First-principles data

PBE0-D3(BJ)//ωB97X-D3(BJ) predicts that an intermediate of the gas-phase ligand exchange Co(acac)2 + AlH(CH3)2 → CoH(acac) + Al(acac)(CH3)2 (quartet, with both the old and the new bonds; acac: acetylacetonate) (remark: not checked against measurements) has a 298 K enthalpy referenced to the isolated reactants of -132.6 kJ mol⁻¹. r²SCAN-D4//ωB97X-D3(BJ) gives the product complex of the gas-phase protolysis Mo(CH2CHCH2)Cp(CO)2 + CH3CH(CH3)OH → Mo(CH3CH(CH3)O)Cp(CO)2 + CH3CHCH2 (in the singlet electronic state) (remark: not checked against measurements) a 298 K enthalpy referenced to the isolated reactants of 0.7 kJ mol⁻¹. ωB97M-V//ωB97X-D3(BJ) predicts that the gas-phase Nb(CH₃)₃Cl₂···Zn(C₂H₅)₂ adduct formed prior to ligand exchange to Nb(C₂H₅)(CH₃)₃Cl and Zn(C₂H₅)Cl (in the singlet electronic state) (remark: not checked against measurements) has a 298 K enthalpy referenced to the isolated reactants of -22.2 kJ mol⁻¹. r²SCAN-D4//ωB97X-D3(BJ) gives the reactant complex of the gas-phase oxidative addition Rh(C2H4)(acac) + HBr → RhH(C2H4)(acac)Br (singlet; acac: acetylacetonate) (remark: not checked against measurements) a 298 K enthalpy referenced to the isolated reactants of -79.7 kJ mol⁻¹. PW6B95-D3(BJ)//ωB97X-D3(BJ) predicts that the post-reaction complex of the gas-phase protolysis RhClI₂ + HI → RhI₃ + HCl (in the singlet electronic state) (remark: not checked against measurements; a ground state's spin is unsure) has a 298 K enthalpy referenced to the isolated reactants of -94.3 kJ mol⁻¹. ωB97M-V//ωB97X-D3(BJ) gives an intermediate of the gas-phase addition Mo((CH3)3CN)2Cl2 + BH3 → MoH(BH2NC(CH3)3)((CH3)3CN)Cl2 (singlet spin state, old bonds retained alongside the new) (remark: not checked against measurements) a 298 K enthalpy referenced to the isolated reactants of -123.9 kJ mol⁻¹. PBE0-D3(BJ)//ωB97X-D3(BJ) gives the post-reaction complex of the gas-phase protolysis TiH₂Cl₂ + H₂ → TiH₃Cl + HCl (in the singlet electronic state) (remark: not checked against measurements) a 298 K enthalpy referenced to the isolated reactants of 167.4 kJ mol⁻¹. ωB97M-V//ωB97X-D3(BJ) gives the post-reaction complex of the gas-phase protolysis ReF₆ + H₂O₂ → Re(OOH)F₅ + HF (S = 1/2) (remark: not checked against measurements; strong spin-orbit coupling is left out) a 298 K enthalpy referenced to the isolated reactants of -62.6 kJ mol⁻¹. ωB97M-V//ωB97X-D3(BJ) predicts that the reactant complex of the gas-phase ligand exchange Mo((CH3)3CN)2Cl2 + SiH3N(CH3)2 → Mo((CH3)3CN)2(N(CH3)2)Cl + SiH3Cl (in the singlet electronic state) (remark: not checked against measurements) has a 298 K enthalpy referenced to the isolated reactants of -54.0 kJ mol⁻¹. r²SCAN-D4//ωB97X-D3(BJ) gives an oxidative-addition intermediate in the homogeneous gas reaction between RuCl₄ and N₂H₄ that produces Ru(NH₂)₂Cl₄ (singlet spin state, old bonds retained alongside the new) (remark: not checked against measurements; a ground state's spin is unsure; spin-contaminated) a 298 K enthalpy referenced to the isolated reactants of -123.5 kJ mol⁻¹. ωB97M-V//ωB97X-D3(BJ) gives the product complex of the gas-phase ligand exchange Cu(iPr-amd) + Al(C2H5)3 → Cu(C2H5) + Al(iPr-amd)(C2H5)2 (singlet; iPr-amd: N,N'-diisopropylacetamidinate) (remark: not checked against measurements) a 298 K enthalpy referenced to the isolated reactants of -231.7 kJ mol⁻¹. r²SCAN-D4//ωB97X-D3(BJ) predicts that the post-reactive complex for InH(CH₃)₂ + AlH₃ → InH₂(CH₃) + AlH₂(CH₃) (ligand exchange, gas phase) (in the singlet electronic state) (remark: not checked against measurements) has a 298 K enthalpy referenced to the isolated reactants of -154.8 kJ mol⁻¹. PW6B95-D3(BJ)//ωB97X-D3(BJ) predicts that the reactant complex of the gas-phase reaction MoH2Cp2 + C6H5OH → MoH2(OC6H5)Cp + CpH (singlet; second reactant: a molecular model of a phenolic hydroxyl; surface modeled: an oxidised carbon mask, or a resist) (remark: not checked against measurements) has a 298 K enthalpy referenced to the isolated reactants of -35.4 kJ mol⁻¹. PW6B95-D3(BJ)//ωB97X-D3(BJ) predicts that the reactant complex of the gas-phase protolysis WH2Cp2 + HBr → WH2CpBr + CpH (singlet) (remark: not checked against measurements) has a 298 K enthalpy referenced to the isolated reactants of -34.9 kJ mol⁻¹. PBE0-D3(BJ)//ωB97X-D3(BJ) gives the reactant complex of the gas-phase insertion SiH2I2 + SiHCl → SiH2ISiHClI (singlet) (remark: not checked against measurements) a 298 K enthalpy referenced to the isolated reactants of -46.6 kJ mol⁻¹. PBE0-D3(BJ)//ωB97X-D3(BJ) predicts that an intermediate of the gas-phase silylation Ir(acac)(CO)2 + Si2Cl6 → Ir(SiCl3)(CO)2 + SiCl3OC(CH3)(CHC(CH3)(O)) (singlet, whose only reacting bonds are the old Ir-O and the new Ir-Si, off the path; acac: acetylacetonate) (remark: not checked against measurements) has a 298 K enthalpy referenced to the isolated reactants of -104.6 kJ mol⁻¹.